DFT results

PBEsol run on Ir3InAl2 in No. 123 (remark: doubtful) finished: density of states within about 0.4 eV of the Fermi level = 0.254 states/eV per atom
PBEsol run on Ta3Si5Ge in No. 5 finished: longitudinal speed of sound in a polycrystal = 6.327 km/s, transverse speed of sound in a polycrystal = 3.875 km/s, elastic Debye temperature = 521.7 K
r²SCAN run on α-Ga2O3 in R-3c, Hg substituting for Ga, 1 in 16 finished: net spin moment of the cell = 1 μB, largest spin moment on one atom = 0.189 μB
LDA run on ZnAlNO(1 0 0) slab in No. 29, slab thickness = 8.2 Å (remark: doubtful: it includes the strain energy of another functional's geometry) finished: surface energy = 1.72 J/m2
PBEsol+DMFT run on PtPd3Ni4 in No. 139 finished: calculated band gap = 0.00 eV
HSE06 run on Cs2SrMnBr6(10-10) slab in No. 164, slab thickness = 6.7 Å finished: calculated band gap = 4.69 eV
MS-PBEl run on Cs2AsF5 in No. 107 finished: mean electron mass = 1.77 m_e
r²SCAN run on Sc3NbO in R-3m finished: lattice constant a = 6.259 Å, lattice constant c = 7.664 Å
r2SCAN+rVV10 run on BeY3CrS7 in P63, neutral S interstitial, 24-atom cell (remark: not the ground state) finished: net spin moment of the cell = 6 μB, largest spin moment on one atom = 2.689 μB
LDA run on Ag4In in R-3m, (10-11) surface, 10.3 Å film (remark: doubtful: it includes the strain energy of another functional's geometry) finished: surface energy = 0.84 J/m2
PBEsol run on Ga2Al10As3P5Sb4 in Cm finished: volume = 23.8 Å³/atom
PBEsol run on Ca2Ru3CoGe4 in No. 115, neutral Ge monovacancy (V_Ge) (next to 1 Ge and 4 Ru), 30-atom host supercell (remark: doubtful: the average over energy may be far from the value at the Fermi level itself, and can even change the other way) finished: density of states within about 0.4 eV of the Fermi level = 0.605 states/eV per atom
HISS run on Ti4AlC2S(11-20) slab in No. 187, slab thickness = 6.2 Å finished: work function = 3.52 eV
r²SCAN run on Ba3Sr2Al5Sn in No. 187, neutral Ba-on-Sr antisite (Ba_Sr), 33-atom supercell, elemental reference states finished: defect formation energy = -0.06 eV
LDA run on TiMo2Al2 in No. 127 finished: density of states within about 0.2 eV of the Fermi level = 0.396 states/eV per atom
r2SCAN+SOC run on Sr2Ti2Bi2OF2 in I4/mmm, (100) surface, 4.1 Å film finished: ionization energy = 3.36 eV